Sc8HfP (P63/mmc) by r²SCAN => density 3.95 g/cm³, energy above competing phases 95 meV/atom, cohesive energy 4.46 eV/atom, states at Fermi level 0.68 per eV per atom
LiBF4 (Cc) by TASK => calculated band gap 12.35 eV